Computed values

Formula; Space group; System; Functional; Remark; Result
FeCN2; P63/mmc; (11-20) surface, 7.6 Å film; PBEsol; not the ground state; "mean distance to the nearest neighbour 1.427 Å; distance between the film's outermost nuclei 6.199 Å; shortest distance between two atoms 1.228 Å"
AgBaF5; P-1, triclinic; (100)-oriented surface, 8.3 Å thick; r2SCAN; -; "mean distance to the nearest neighbour 2.086 Å; distance between the film's outermost nuclei 8.200 Å; shortest distance between two atoms 1.911 Å"
Pd2Co3Fe5; P4/mmm, tetragonal; (101)-oriented surface, 8.1 Å thick; PBEsol; -; "mean distance to the nearest neighbour 2.418 Å; distance between the film's outermost nuclei 7.905 Å; shortest distance between two atoms 2.318 Å"
Pt2CoCr; I4/mmm, tetragonal; (100)-oriented surface, 5.6 Å thick; r2SCAN; not the ground state; "mean distance to the nearest neighbour 2.638 Å; distance between the film's outermost nuclei 3.996 Å; shortest distance between two atoms 2.606 Å"
Ni4Pt2Co3; -; (100)-oriented film, ca. 11 Å thick, in the ordered crystal's own setting, outermost Ni sites occupied by Ru; PBEsol; -; "mean distance to the nearest neighbour 2.460 Å; height between the outermost atoms 10.20 Å; distance from a replaced site to the nearest atom of the rest of the film 2.501 Å"
Zn5Rh2La; Immm, orthorhombic; (010)-oriented surface, 7.5 Å thick; r2SCAN; -; "mean distance to the nearest neighbour 2.569 Å; distance between the film's outermost nuclei 6.201 Å; shortest distance between two atoms 2.490 Å"
HgCd2SeTe2; Cm, monoclinic; (010)-oriented surface, 6.8 Å thick; HSE06; -; "mean distance to the nearest neighbour 2.682 Å; distance between the film's outermost nuclei 5.040 Å; shortest distance between two atoms 2.589 Å"
Ti5Te; Cmmm; (100) surface, 6.0 Å film; r2SCAN; -; "mean distance to the nearest neighbour 2.751 Å; distance between the film's outermost nuclei 4.035 Å; shortest distance between two atoms 2.720 Å"